Computed values

## MnRu₂As (Fm3̄m)
r2SCAN+SOC results
MAE/V: -0.0003 MJ/m³
anisotropy energy E_ani: -0.0001 meV per magnetic atom

## Rb₂MgPu₂S₆ (C2/m)
r2SCAN+rVV10 shifted to the HSE06 gap results
α_dir(589 nm): 13 per μm

## Ag₄CdGe₂S₇ (Cc)
HSE06+SOC results
σ/τ in the direction of maximum conductivity at zero doping and T = 900 K: 9.9e-05 ×10¹⁸ per Ω m s
undoped electrical conductivity over relaxation time along the second principal axis at 900 K: 8.1e-05 ×10¹⁸ per Ω m s
smallest principal value of intrinsic σ/τ at 900 K: 7.8e-05 ×10¹⁸ per Ω m s

## n = 2 Ruddlesden–Popper Sr₃Ti₂O₇, Al_Ti
r2SCAN with HSE06 band edges results
ε(+/0) − Ev: 0.64 eV

## Ba₅Ge₂As (I4/mcm)
DFT-r2SCAN results
Ge–Ge nearest-neighbor distance: 2.66 angstrom
nearest-neighbour bond length d(Ba–Ge): 3.42 angstrom
nearest-neighbour bond length d(Ba–As): 3.61 angstrom

## Fe-B-Al glass (25 at.% B and 20 at.% Al, balance Fe)
DFT-r2SCAN results
remark: a learned potential made the glass
Young's modulus E: 161.848 GPa

## Sc₂PtAu (P4/mmm)
DFT-r2SCAN results
zz component of the Au electric-field-gradient tensor in its principal axis system: 0.36 ×10²¹ V/m²
(Vxx − Vyy)/Vzz at the Au site: 0.00

## SrInAsO (P6₃mc)
r2SCAN+SOC results
thermopower of the undoped material at 600 K assuming DOS-proportional scattering: -1051 uV/K

## NpSe₂I₂ (C2/m)
r2SCAN+rVV10 results
E above hull: 32 meV/atom

## SiO₂/Ge₀.₅Si₀.₅(001) interface
r2SCAN with dielectric-dependent hybrid r2SCAN band edges results
remark: the glass was annealed by switching bonds; this method missed its lab check
valence band offset of Ge0.5Si0.5 with respect to SiO2: 6.07 eV
CBM of SiO2 above the VBM of Ge0.5Si0.5: 4.17 eV

## ordered Sr₀.₅Ca₀.₅MnO₃ (Pmc2₁)
DFT-r2SCAN results
TN: 100 K
T_MFA: 165 K
ΘCW: -248 K
bandwidth of the spin-wave dispersion: 32 meV
fastest spin-wave speed: 10 km/s
lowest spin-wave speed c_min: 6.8 km/s

## orthorhombic Ca₂Si(001) covered by tetragonal BiOF(001)
r2SCAN+rVV10 with HSE06 band edges results
remark: this method missed its lab check
conduction band offset of BiOF with respect to Ca₂Si: -0.53 eV

## Ni₆Co₃S₈ (Imm2)
DFT-HSE06 results
theoretical energy band gap: 0.47 eV

## RbLiSO₄ (P2₁/c), p-type carriers
r2SCAN+SOC results
remark: The holes are so heavy that they may hop rather than move in bands, which the calculation assumes
peak τ-scaled power factor σS²/τ at 600 K: 5.5 ×10¹⁰ W/(m K² s)

## Sr₄RhSb (C2/c)
DFT-r2SCAN results
zz component of the Sb electric-field-gradient tensor in its principal axis system: 6.52 ×10²¹ V/m²
(Vxx − Vyy)/Vzz at the Sb site: 0.45
size of the Sb NMR quadrupolar coupling CQ: 85.6 MHz
Sb NQR frequency ν_NQR (highest line): 24.8 MHz

## MoCrPt6 (P4/mmm)
DFT-r2SCAN results
zz component of the Mo electric-field-gradient tensor in its principal axis system: -0.28 ×10²¹ V/m²
size of the Mo NMR quadrupolar coupling CQ: 0.150 MHz
Mo NQR frequency ν_NQR (highest line): 0.045 MHz